Calculated properties

C54-TiSi2, -2.4% biaxial strain in the (001) plane; PET-OMAD-S (machine-learned potential); energy relative to the unstrained structure 15.81 meV/atom; average in-plane stress (tensile positive) -8.072 GPa
Nb2WTiO8 (Pm), -0.8% biaxial strain in the (001) plane; MACE-MPA-0 (machine-learned potential); energy relative to the unstrained structure 0.799 meV/atom; average in-plane stress (tensile positive) -1.339 GPa
MgVAsO6 (No. 8), +0.75% uniaxial strain along [001]; r²SCAN; energy relative to the unstrained structure 0.176 meV/atom; tension-positive uniaxial stress 0.787 GPa
Sr3Ru2SnO9 (No. 65), -0.75% biaxial strain in the (001) plane; GGA-PBE (remark: doubtful); energy relative to the unstrained structure 1.778 meV/atom
NbCrCN (No. 156), +2% biaxial strain in the (11-20) plane; SevenNet-l3i5 (machine-learned potential); energy relative to the unstrained structure 9.997 meV/atom; average in-plane stress (tensile positive) 5.822 GPa
rhombohedral double perovskite Ba2BiTaO6, -2% biaxial strain in the (0001) plane; MACE-MPA-0 (machine-learned potential); energy relative to the unstrained structure 9.046 meV/atom; average in-plane stress (tensile positive) -4.312 GPa
Pb2HfTiO6 (P4mm), +1.6% biaxial strain in the (001) plane; MACE-MPA-0 (machine-learned potential); energy relative to the unstrained structure 3.906 meV/atom; average in-plane stress (tensile positive) 2.997 GPa
TiMoSi4 (No. 22), +4.5% uniaxial strain along [001], other dimensions held; GGA-PBE (remark: doubtful); energy relative to the unstrained structure 28.86 meV/atom
GaScO3 (R-3), -0.75% uniaxial strain along [11-20]; GGA-PBEsol; energy relative to the unstrained structure 0.436 meV/atom; tension-positive uniaxial stress -1.569 GPa
In3GaSe4 (No. 156), +2% uniaxial strain along [1-100], other dimensions held; MACE-MPA-0+D3(BJ) (machine-learned potential); energy relative to the unstrained structure 2.498 meV/atom; tension-positive uniaxial stress 1.357 GPa
Sr3CoIrO6 (No. 167), +4.5% biaxial strain in the (0001) plane; CHGNet 0.3.0 (machine-learned potential); energy relative to the unstrained structure 23.38 meV/atom; average in-plane stress (tensile positive) 5.702 GPa
Sr2RhO2S2 (No. 44), +1% biaxial strain in the (001) plane; MACE-MPA-0 (machine-learned potential) (remark: doubtful: it relaxed to a cell whose proportions differ from the given one's by over 8%); energy relative to the unstrained structure 1.090 meV/atom; average in-plane stress (tensile positive) 0.914 GPa
Ba2Mn2Sb3Bi (I4mm), +3% biaxial strain in the (001) plane; PET-OMat-S (machine-learned potential); energy relative to the unstrained structure 7.454 meV/atom; average in-plane stress (tensile positive) 1.303 GPa
MnP-type FeP (Pnma), +3% biaxial strain in the (001) plane; PET-OMat-S (machine-learned potential); energy relative to the unstrained structure 22.72 meV/atom; average in-plane stress (tensile positive) 9.998 GPa
NaBiTi2O6 (C2/m), +2% biaxial strain in the (100) plane, other dimensions held; r²SCAN; energy relative to the unstrained structure 6.748 meV/atom; average in-plane stress (tensile positive) 3.706 GPa
Li3Cd (No. 225), +0.75% uniaxial strain along [111]; PET-OMAD-S (machine-learned potential); energy relative to the unstrained structure 0.128 meV/atom; tension-positive uniaxial stress 0.321 GPa
CrN (No. 139), -1.6% uniaxial strain along [110]; revPBE (remark: doubtful: it includes the strain energy of another functional's geometry); energy relative to the unstrained structure 7.583 meV/atom
MnHfO3 (R3c), -0.75% biaxial strain in the (0001) plane; SevenNet-l3i5 (machine-learned potential); energy relative to the unstrained structure 1.215 meV/atom; average in-plane stress (tensile positive) -2.103 GPa
TaMoC2 (No. 166), +1.2% biaxial strain in the (10-10) plane; PET-OMat-S (machine-learned potential); energy relative to the unstrained structure 5.239 meV/atom; average in-plane stress (tensile positive) 6.436 GPa
BO2N, sheet, -0.5% uniaxial strain in its plane, at right angles to a shortest lattice vector; SevenNet-0 (machine-learned potential); energy relative to the unstrained structure 0.151 meV/atom; σ2D (uniaxial, tensile positive) -0.542 N/m
Cd2Hg2STe3 (No. 6), -2.4% biaxial strain in the (100) plane; GGA-PBEsol; energy relative to the unstrained structure 4.805 meV/atom; average in-plane stress (tensile positive) -1.021 GPa
K2AuAs (No. 63), -2% biaxial strain in the (001) plane; GGA-PBEsol; energy relative to the unstrained structure 3.753 meV/atom; average in-plane stress (tensile positive) -1.052 GPa
VOF3 (No. 30), -0.75% biaxial strain in the (100) plane; PBE+D3(BJ); energy relative to the unstrained structure 0.539 meV/atom; average in-plane stress (tensile positive) -0.195 GPa
CdZnO2 (No. 160), +1% biaxial strain in the (11-20) plane, other dimensions held; PBE+D4; energy relative to the unstrained structure 2.253 meV/atom; average in-plane stress (tensile positive) 2.459 GPa